[rev-vdW-DF2] α-cristobalite SiO2(101) with 4.9 single silanols per nm², band of the antisymmetric C-H stretch of CH3 bonded to Al (8 modes per cell) at the reacting site after the step O-SiMe3* + Al2Me6 → O-Al2Me5* + SiMe4 (earlier: SiMe3(NMe2) binds at O-H and loses NMe2 as HNMe2), 1.6 nm² cell (remark: not checked against measurements; the product may have lower forms): infrared intensity I_⊥ (per cell, field perpendicular to the surface plane) = 34 km/mol